Calculated properties

Compound; Space group; Case; Method; Result
cadmium mercury zinc telluride (Cd2HgZnTe4); #8; -; PET-OMat-S (machine-learned potential); B0 36 GPa
CaZnCN; #129; -; vdW-DF3-opt2; volume per atom 12.3 Å³/atom
Na2LaBiS4; P2/m; +1.5% uniaxial strain along [100]; r2SCAN; "softest optical mode frequency at q = 0 (negative if unstable) 40.56 cm^-1; one-third of the trace of the high-frequency dielectric tensor 5.918; directionally averaged long-wavelength refractive index 2.433"
InAl4N5; I-4; -; r2SCAN; effective mass of electrons 0.28 m₀